Simulation summary

Compound & Case & Method & Remark & Result \\
\hline
bare NiSi(010), in the setting Pnma, whose b is the shortest axis & surface Ni atom (bonded to 4 Si, and to C and Mo of the adsorbate; 0.1 Å above the adsorbate-free surface's top heavy atom) beside intact adsorbed Mo(CO)6, coverage 0.89 per nm² & r2SCAN ΔSCF on r2SCAN+rVV10 geometries & its lab check passed, but had no case like this; the thin slab distorts; the surface is metastable, as it has a lower form; its calibration, in a metal, may not carry over; at best metastable, as a reacted form is lower; a bond of the surface opens & Ni 2p3/2 XPS peak position on a Fermi-referenced binding-energy scale calibrated with one measured line 853.16 eV \\
baddeleyite-type HfO$_{2}$ & H$_{\mathrm{i}}$–Si$_{\mathrm{Hf}}$ pair, charge 0, spin 1/2, about C1 symmetry, nucleus: O with 3 Hf at 2.10 to 2.18 Å, 2.55 Å from the atom with the most spin & DD-PBE0 on HSE06 geometries & this charge is never the stable one & ¹⁷O hyperfine coupling (A$_{xx}$ + A$_{yy}$ + A$_{zz}$)/3 -23.9 MHz; electron–nuclear dipolar coupling constant T for ¹⁷O (A∥ = A$_{iso}$ + 2T) -5.11 MHz; ¹⁷O quadrupole coupling constant 0.96 MHz; Voronoi atomic spin population ρ 0.040 electrons \\